DFT results

When a Hf-for-Zr substitution (next to 4 Al, 4 Pd and 4 Zr) in AlPd2Zr3 in P4/mmm (sublattice concentration 1/12) is calculated with rev-vdW-DF2, the DOS near E_F (about ±0.4 eV) is 0.883 states/eV per atom.
When ZrTeS2 in Pm is calculated with rMS-RPBEl, the DOS near E_F (about ±0.4 eV) is 0.146 states/eV per atom.
We ran HISS on Al2Cu3Ti5 in P3m1 and found that its DOS near E_F (about ±0.4 eV) is 0.483 states/eV per atom.
When NNbTi3 in Pm-3m is calculated with HISS, the DOS near E_F (about ±0.4 eV) is 0.419 states/eV per atom.
When an As-for-Sb substitution in ordered Ga0.5Al0.5Sb in C222 (sublattice concentration 1/16) is calculated with PBEsol, the DOS near E_F (about ±0.4 eV) is 0.363 states/eV per atom.
When the (100) Hf2Ni2Sn surface in P42/mnm (7.0 Å thin film) is calculated with r2SCAN+rVV10, the DOS near E_F (about ±0.4 eV) is 0.673 states/eV per atom.
When a neutral missing Sc atom in Ir4ScY3 in P4/mmm (32 atoms per supercell) is calculated with HSE12s (remark: doubtful), the DOS near E_F (about ±0.4 eV) is 0.296 states/eV per atom.
We ran HSE06 on a neutral Al-on-Nb antisite (next to 4 Nb and 12 V) in AlNb3V8 in P3m1 (36 atoms per supercell) and found that its DOS near E_F (about ±0.4 eV) is 0.833 states/eV per atom.
We ran r2SCAN+SOC on a neutral H interstitial in Zr2Ta2WC5 in C2/m (30-atom cell) and found that its DOS near E_F (about ±0.4 eV) is 0.281 states/eV per atom.
We ran HSE06 on Hf substituting for Ru in hcp Ru in P63/mmc (1 in 36) and found that its DOS near E_F (about ±0.4 eV) is 0.625 states/eV per atom.
When a Ba-for-La substitution in AuLaPd2 in Pmma (sublattice concentration 1/8) is calculated with r2SCAN+D3(BJ), the DOS near E_F (about ±0.4 eV) is 0.346 states/eV per atom.
When fergusonite-type europium orthotantalate is calculated with MS-PBEl, the DOS near E_F (about ±0.4 eV) is 0.499 states/eV per atom, the spin polarisation in the vicinity of the Fermi level is 99.64 % and the maximum site-projected spin moment is 5.962 Bohr magnetons.
We ran PBEsol on a Pd-for-Au substitution in Au4CaCd2 in I4/mmm (sublattice concentration 1/16) and found that its DOS near E_F (about ±0.4 eV) is 0.304 states/eV per atom.
When As2Ba5 in P-1 is calculated with r2SCAN+SOC, the DOS near E_F (about ±0.4 eV) is 0.842 states/eV per atom.
We ran LDA on a neutral missing Si atom (next to 1 Ge, 1 Si and 2 Sn) in ordered Si0.5Ge0.25Sn0.25 in Imm2 (32 atoms per supercell) and found that its DOS near E_F (about ±0.4 eV) is 0.174 states/eV per atom.
When HgP2 in P-3m1 is calculated with LDA, the DOS near E_F (about ±0.4 eV) is 0.063 states/eV per atom.